First-principles data

Neutral arsenic on the zinc site in β-BaZn<sub>2</sub>As<sub>2</sub> (25-atom supercell) was studied in DFT-PBE, where its DOS within ~0.4 eV of E<sub>F</sub> equals 0.156 states/eV per atom.

A mercury substitutional on copper (site 1 of 2) in Cu<sub>3</sub>AsSe<sub>4</sub> (#121) (1/12 substitution) was studied in LAK, where its DOS within ~0.4 eV of E<sub>F</sub> equals 0.322 states/eV per atom.

A cobalt substitutional on copper (site 1 of 3) in AgCu<sub>5</sub>Sn<sub>2</sub> (#38) (1/20 substitution) was studied in DFT-r2SCAN, where its DOS within ~0.4 eV of E<sub>F</sub> equals 0.306 states/eV per atom.

Neutral titanium on the barium site in Ba<sub>2</sub>TiNbO<sub>6</sub> (#123) (30-atom supercell) was studied in DFT-r2SCAN, where its DOS within ~0.4 eV of E<sub>F</sub> equals 0.270 states/eV per atom.

A gold substitutional on zinc in Cu<sub>4</sub>Zn (#87) (Au doping level: 25%) was studied in AM05, where its DOS within ~0.4 eV of E<sub>F</sub> equals 0.296 states/eV per atom.

Within PW91, Hf4CN3 (Pm-3m) is found to have a DOS within ~0.4 eV of E<sub>F</sub> of 0.250 states/eV per atom.

An aluminum substitutional on indium (next to 3 In and 11 Li) in Li<sub>5</sub>In<sub>4</sub> (#164) (1/16 substitution) was studied in r2SCAN+rVV10, where its DOS within ~0.4 eV of E<sub>F</sub> equals 0.164 states/eV per atom.

Within DFT-r2SCAN, Zr substituting for Ti in Be4TiV (F-43m) (25% Zr) is found to have a DOS within ~0.4 eV of E<sub>F</sub> of 0.354 states/eV per atom, a spin polarization near the Fermi level of -47.00 %, a M<sub>tot</sub> per cell of 10.59 Bohr magnetons and a maximum local spin moment of 1.790 Bohr magnetons.

A silicon substitutional on cobalt in CuCo<sub>2</sub>S<sub>4</sub> (#227) (Si doping level: 12.5%) was studied in DFT-r2SCAN, where its DOS within ~0.4 eV of E<sub>F</sub> equals 0.420 states/eV per atom.

AgAl (#187) was studied in DFT-PBE, where its DOS within ~0.4 eV of E<sub>F</sub> equals 0.278 states/eV per atom.

Zn substituting for In (3-fold site) in In2CTe (R3m) (12.5% Zn) was studied in DFT-PBE, where its DOS within ~0.4 eV of E<sub>F</sub> equals 0.182 states/eV per atom.

Within DFT-PBEsol, HfZrCN (R3m) is found to have a DOS within ~0.4 eV of E<sub>F</sub> of 0.240 states/eV per atom.